DFT results

At the DFT-r2SCAN level, the (110) surface of ZrRh (space group Pm-3m) shows a work function of 3.8 eV.

According to DFT-r2SCAN, the (11-21) surface of VAl5 (space group P6322) has a surface energy of 1.4 J/m2.

According to DFT-r2SCAN, the (111) surface of SmRh3 (space group Pm-3m) (slab: large) has an adsorption energy of H2O by r2SCAN of -0.85 eV, an adsorption energy of NH3 by r2SCAN of -0.91 eV and an adsorption energy of H2O less that of NH3 by r2SCAN of 0.061 eV.

At the DFT-PBEsol level, the (110) facet of perovskite-type Rh<sub>3</sub>LuB shows a work function of 4.3 eV.

According to DFT-HSE06, BiNaRb<sub>2</sub>Se<sub>4</sub> (space group No. 121) has a calculated least direct gap of 1.42 eV.

According to DFT-r2SCAN, GaCsS<sub>2</sub>-mC16 (space group No. 15) (gap: HSE06, wavelength: 589, thickness: 500) has a calculated Kane energy of the transition across the least direct gap of 0.00 eV.

According to DFT-r2SCAN, the (310) facet of CuMnZr<sub>4</sub> (space group No. 97) has a surface energy of 1.7 J/m2.

At the DFT-r2SCAN level, Al<sub>2</sub>Co<sub>3</sub>Fe (space group No. 123) shows a bulk modulus of 189 GPa.

According to DFT-r2SCAN, SnGa<sub>8</sub> (space group No. 139) has a volume of 19 Å³/atom.

At the r²SCAN+rVV10 level, BiSc4Te3 (space group I4/mmm) shows a volume of 26 Å³/atom.

According to DFT-r2SCAN, MoHfN (space group No. 129) has a mean linear thermal expansion at 300 K in the full quasi-harmonic approximation by r2SCAN of 5.9 10⁻⁶/K and a share of the positive part of the expansion at 300 K that modes with a negative Grüneisen parameter cancel, by r2SCAN of 0.00 %.

According to DFT-r2SCAN, HfF4 (space group C2/c) has an adsorption energy of CO by the try's functional of -0.33 eV and a length of the adsorbed CO's bond of 1.118 Å.